With r2SCAN meta-GGA, we obtain for the Σ7 (321)[-111] symmetric tilt grain boundary in bcc W (pulled along its normal at 0 K with the lateral lattice held, 60-site bicrystal 5.5 Å across at its narrowest with boundaries 13 Å apart, 520 eV cutoff, strain counted from the clean bicrystal's length) a distance between the W-W neighbours that the load stretches most (at 0% strain) of 2.84 Å and a radius of the largest void, to the nearest nucleus (at 0% strain) of 2.1 Å.